Computed values

When gaseous Fe(C16H23Si)2 (C16H23Si has SMILES CC(C)(C)c1c[c-]([Si](C)(C)C)c2ccccc12) (from the crystal structure (P21/c, Z = 4, primitive cell), disordered in reality, modelled as ordered) is calculated with r2SCAN on an unrelaxed geometry taken from a crystal, the relative energy of the S = 1 state with respect to the S = 0 state is 73 kJ mol⁻¹ and the relative energy of the S = 2 state with respect to the S = 0 state is 132 kJ mol⁻¹.